Compound & Symmetry & Case & Method & Remark & Result \\
\hline
gas-phase reaction Rh(thd)(C2H4)2 + H2 → RhH(C2H4)2 + Hthd & - & thd: 2,2,6,6-tetramethyl-3,5-heptanedionato & ωB97M(2)//PBE0-D3(BJ) & not checked against measurements & reaction enthalpy at 298 K 149.8 kJ/mol \\
a-In-Ga-O (cation ratio In:Ga = 1:1) & - & Ga atom (bonded to 4 O; 3.58 Å from the defect) at interstitial H (charge -1; as H on metal; nearest metals Ga at 1.5 Å, In at 1.9 Å, In at 3.1 Å, Ga at 3.2 Å and Ga at 3.2 Å) & DFT-r2SCAN & such values missed their lab check; a learned potential made the glass; usually not the lowest form at this charge & quadrupole coupling C_Q of ⁷¹Ga 33.7 MHz; field-gradient asymmetry η 0.44 \\
polar orthorhombic (space group No. 29) ZrO2 co-substituted with Y (3.12% of cation sites) and Ga (3.12% of cation sites) plus compensating O-site vacancies (1.56% of O sites) & - & stress-free, one quasi-random Zr30YGaO63 cell, lowest unconstrained path found for polarization reversal in 32 formula units & r²SCAN+rVV10 & - & volume per cation site (at the transition state) 33.98 Å³; computed band gap (at the transition state) 4.20 eV \\
bare C54-TiSi2(001) & - & reaction MoCl5 → MoCl4* + Cl* at a full inhibitor layer of acetylacetone (enol) (bound by Hacac → C5H7O2* + H*; 2.6 per nm²), less one molecule per cell,, 1.57 nm² cell & r²SCAN+rVV10 & not checked against measurements; other bonds change too; the inhibitors move aside, over an unknown barrier; the slab has a lower form & reaction energy (from the separated reactants to the adsorbed products) -6.01 eV \\
anatase TiO2 with 1 B for Ti and 1 interstitial H in 8 formula units & - & lowest arrangement found, stress-free, space group P1, the ideal anatase cell's axes a ≤ b & DFT (LDA) & the same calculation in r2SCAN+rVV10 missed its lab check; the cell is polar, so this may be a frozen ferroelectric's response & soft-mode frequency along a 151 cm-1; soft-mode frequency along b 130 cm-1; soft-mode frequency along c 370 cm-1; soft-mode share of the ionic permittivity along a 0.10; soft-mode share of the ionic permittivity along b 0.13; soft-mode share of the ionic permittivity along c 0.13 \\
an O vacancy in amorphous InGaZnO4 (cooled at 3 K/ps) & - & 168-atom sample no. 5 & HSE06 + transition-state theory with r²SCAN prefactors & a learned potential made the glass; not checked against measurements & log10 of the defect's diffusivity in cm²/s (charge +2, at 100 °C) -23.4; log10 of the defect's diffusivity in cm²/s (charge +2, at 200 °C) -18.6; log10 of the defect's diffusivity in cm²/s (charge +2, at 300 °C) -15.5; log10 of the defect's diffusivity in cm²/s (charge +2, at 400 °C) -13.4 \\
SiF3I(ads) → SiF3(ads) + I(ads) on Si-terminated IrSi(011) (axes b < a < c) & - & - & r²SCAN+rVV10//rev-vdW-DF2 & the same calculation in rev-vdW-DF2 missed its lab check & activation barrier from the adsorbed reactant 0.41 eV; energy of the transition state relative to the gas-phase reactant -0.10 eV \\
CH3CCH/Mo(321) & - & - & rev-vdW-DF2 & this method missed its lab check on binding energies & harmonic free energy of adsorption at 10 Pa (200 °C) -2.44 eV; harmonic free energy of adsorption at 10 Pa (300 °C) -2.17 eV; harmonic free energy of adsorption at 10 Pa (400 °C) -1.90 eV \\
single gas-phase pair of neutral Be and Bi atoms & - & lowest electronic state found, head-on collision, by centre-of-mass energy & scalar-relativistic Hartree-Fock & not checked against measurements & distance of closest approach (at 300 eV) 0.630 Å; distance of closest approach (at 1000 eV) 0.4108 Å; distance of closest approach (at 3000 eV) 0.262 Å \\
electron-induced heterolytic cleavage IrHCl2 → IrCl2⁺ + H⁻ in the gas phase & - & - & ωB97M-V//ωB97X-D3(BJ) & not checked against measurements & thermochemical threshold energy at 0 K 11.92 eV \\
Si(100)-(2×1), with one OH and one H on each dimer, and every OH on the same side of the row, then modified (OH replaced by F: 2.5 per nm²) & - & recoil ejection of F from the surface, kick along the outward normal to the F atom, which has 1 F-Si bond to the surface and lies 0.60 Å below the highest atom, 1.18 nm² cell at 0 K, one trajectory after a recoil of 6.895 eV & r²SCAN molecular dynamics & - & magnetic moment within the F's atomic spheres (at 6.72 fs) 0.00 μB; magnetic moment within the F's atomic spheres (at 14.71 fs) 0.00 μB; magnetic moment within the F's atomic spheres (at 23.71 fs) 0.00 μB; magnetic moment within the F's atomic spheres (at 34.21 fs) 0.42 μB; magnetic moment within the F's atomic spheres (at 47.71 fs) 0.49 μB; magnetic moment within the F's atomic spheres (at 62.71 fs) 0.52 μB \\
ZnO (P63mc) at a doping level of 1.2×10²¹ cm⁻³ (2.78% substitution of O by S) & - & periodic array of neutral dopants, at the undoped r2SCAN lattice, no spin-orbit coupling & HSE06 on r²SCAN geometries & not checked against measurements & band velocity relative to the undoped band's (corrected for the array's band folding, conduction band, at the level that one electron per dopant would reach) 1; spectral weight kept by the unfolded band (conduction band, at the level that one electron per dopant would reach) 97 %; share of the band on S (conduction band, at the level that one electron per dopant would reach) 1.6 %; share of the band on the replaced atom before doping (conduction band, at the level that one electron per dopant would reach) 1.5 % \\
the gas-phase reaction HiPr-amd → CH3CH(CH3)NHC(CH3)N + CH3CHCH3 & - & HiPr-amd: N,N'-diisopropylacetamidine & r²SCAN+rVV10//PBE0-D3(BJ) & not checked against measurements & reaction enthalpy at 298 K 288.0 kJ/mol \\
BF3(a) → BF2(a) + F(a) on the Rh(111) facet & - & - & harmonic transition-state theory on RPBE//rev-vdW-DF2 & - & log10 of the backward rate constant in s⁻¹ (300 °C, per site at unit coverages) 10.6; log10 of the reaction probability per collision from the gas (300 °C) -16.2 \\
hydroxylated α-cristobalite SiO2(101) with 4.9 single silanols per nm² & - & reaction O-Hf(OiPr)3* + H2O → O-Hf(OH)(OiPr)2* + iPrOH (co-reactant's ligand exchange; following O-H* + Hf(OiPr)4 → O-Hf(OiPr)3* + iPrOH; the grafted Hf is bonded to one O and one OH of the surface), 1.63 nm² cell & r²SCAN+rVV10 & this method missed its lab check on barriers; the reference surface relaxed to a lower form & activation barrier (from the adsorbed state) 0.43 eV; transition-state energy (relative to the separated reactants) -0.47 eV; reverse barrier (from the adsorbed products) 0.25 eV; overall barrier (largest rise from any state to a later one, desorption included) 1.06 eV \\
amorphous multicomponent oxide with In, Ga and Zn cations in a mole ratio of 10:1:1 & - & In atom (bonded to 5 O at 2.05 to 2.20 Å), defect-free, quenched sample 2 & HSE06 on r²SCAN geometries & such values missed their lab check, which had only other elements; a learned potential made the glass; the sign means little, as η is near 1 & quadrupole coupling C_Q of ¹¹⁵In 224 MHz \\
vapor-phase conversion of Ta(CH3)3Cl2 and Si2H6 into TaH(CH3)2Cl2 and CH3SiH2SiH3 by exchange of ligands & - & - & PW6B95-D3(BJ)//ωB97X-D3(BJ) & not checked against measurements & activation enthalpy at 298 K (from separated reactants, singlet path) 101.7 kJ/mol \\
cubic rhodium aluminide & Pm-3m, no. 221 & one F atom captured by the Rh monovacancy, F next to 2 Al & DFT-r2SCAN & - & shortest F-Al distance 1.96 Å; distance of F from the nearest ideal Rh site (a vacated one) 0.69 Å \\
reaction CHNH* → CH* + NH* on Mo/Si-terminated tetragonal MoSi2(110) & - & - & RPBE//rev-vdW-DF2 & - & activation barrier from the adsorbed reactant 1.21 eV \\
bimolecular gas-phase abstraction step CH3 + MoF6 → CH3F + MoF5 & - & - & PBE0-D3(BJ)//ωB97X-D3(BJ) & the same calculation in ωB97M-V missed its lab check on transition metals' reaction enthalpies & reaction enthalpy at 298 K -100.8 kJ/mol \\
the aqueous cleavage of the Si-O bond of Si(CH2SiH3)(OH)2-OSiH3 (a cluster model of a low-k film or a silane's monolayer) by HF with H3O⁺ & - & 3 further explicit waters, etchant at 1 mol/L, its parts already together, associative path & PBE0-D3(BJ)/SMD//B3LYP-D4 & this method missed its lab check; in ωB97M-V/SMD it lies below a neighboring minimum, so is no barrier from that side & Gibbs energy of the second transition state relative to the separated reactants (H transfer, 25 °C) 33.2 kJ/mol; Gibbs energy of the fourth transition state relative to the separated reactants (H transfer, 25 °C) 47.3 kJ/mol; Gibbs energy of the fifth transition state relative to the separated reactants (Si-O breaks, 25 °C) 49.4 kJ/mol \\
solution-phase reaction H2O + Si(GeH3)3(SiH2OH) → SiH2(OH)2 + SiH(GeH3)3 (solvent: water) & - & undissociated molecules at 1 mol/L in pure water, no explicit solvent & ωB97M-V/SMD//B3LYP-D4 & checked against only a few measurements & Gibbs energy of reaction at 25 °C -103.3 kJ/mol; electronic energy of reaction -84.7 kJ/mol \\
initially bare Ge(100), with buckled dimers (p(2×2)), after adsorbing 9.4 Br per nm² & - & 1.28 nm² cell & r²SCAN+rVV10 & a rebuilt layer, which a real surface needn't reach & number of broken back bonds in the cell 5 \\
β-Si3N4 & P63/m & V on Si's site, charge -1, 2 unpaired electrons, no free-carrier scattering, 1e20 defects/cm³, averaged over directions & r²SCAN + T-matrix and Boltzmann transport & this method missed its lab check on dopants that give free carriers; the defect's scattering is probably a little low; leaves out scattering by the defect's spin or reorientation; this method makes the pure crystal's conductivity far too high; a defect's relative effect may be much too large & reduction of the lattice thermal conductivity at 300 K 59 % \\
bimolecular gas-phase insertion step SiF2 + HfCl4 → Hf(SiClF2)Cl3 & - & - & PW6B95-D3(BJ)//ωB97X-D3(BJ) & the same calculation in ωB97M-V missed its lab check on activation energies; DFT didn't confirm the whole path & transition-state enthalpy at 298 K (relative to the separated reactants, singlet path, step 1 of 2) -37.8 kJ/mol \\
amorphous multicomponent oxide with In, Ga and Zn cations in a mole ratio of 1:3:6 & - & Zn atom (neighbours O at 1.90, 2.00 and 2.00 Å; nearest metal Zn at 2.84 Å; 1.88 Å from the defect) at an O vacancy (charge +1; the missing O was bonded to 1 Ga and 3 Zn; nearest metals Zn at 1.7 Å, Zn at 1.9 Å, Zn at 2.2 Å, Zn at 2.9 Å and Ga at 2.9 Å) & DFT-r2SCAN & not checked against measurements; a learned potential made the glass; the isotropic part lacks core polarization; this form is never the stable one in HSE06 & isotropic ⁶⁷Zn hyperfine coupling 104 MHz; principal ⁶⁷Zn hyperfine value (smallest in size) 97.0 MHz; principal ⁶⁷Zn hyperfine value (middle in size) 100 MHz; principal ⁶⁷Zn hyperfine value (largest in size) 115 MHz \\
gas-phase dissociative electron attachment e⁻ + AlMe(Me-amd) → Al(Me-amd) + CH3⁻ & - & Me-amd: N,N'-dimethylacetamidinato & ωB97M-V//ωB97X-D3(BJ) & not checked against measurements & thermochemical threshold energy at 0 K 1.85 eV \\
gas-phase dissociation SeMe(SMe) → SeMe + SMe & - & - & r²SCAN-D4//ωB97X-D3(BJ) & not checked against measurements & bond dissociation energy at 0 K 2.34 eV \\
single bismuth atom on the (110) face of tantalum & - & unreacted with the surface & RPBE & the same calculation in r2SCAN+rVV10 missed its lab check & binding energy against the free atom (positive if bound) 3.61 eV \\
gas-phase reaction BiH2(NEt2) → BiH2(NHEt) + C2H4 & - & - & CCSD(T)//PBE0-D3(BJ) & not checked against measurements & activation enthalpy at 298 K (one step) 239.6 kJ/mol \\
product complex of the gas-phase reaction Hf(CH3)2Cp2 + SiH(OSiH3)3 → Hf(Si(OSiH3)3)(CH3)2Cp + CpH & - & singlet; second reactant: a molecular model of a hydride; surface modeled: silica & PW6B95-D3(BJ)//ωB97X-D3(BJ) & not checked against measurements & enthalpy at 298 K relative to the separated reactants 181.7 kJ/mol \\
orthorhombic (Pca2_1) Hf0.5Zr0.5O2(001) ferroelectric capacitor with Ti-terminated TiN(111) electrodes at zero bias & - & 8 cation planes thick, ordered alloy, rock-salt TiN strained to fit the film, abrupt single-domain model, polarization counted from cubic fluorite, with 1/6 O removed for each outermost cation at its top interface, polarized toward the top interface & r²SCAN+rVV10 & not checked against measurements; a band edge is near the Fermi level in r2SCAN+rVV10, so carriers may spill into the film & out-of-plane zero-field polarization of the structure in the film's middle (counted from cubic fluorite) 48.6 μC/cm²; electric displacement field in the film's middle 47.1 μC/cm² \\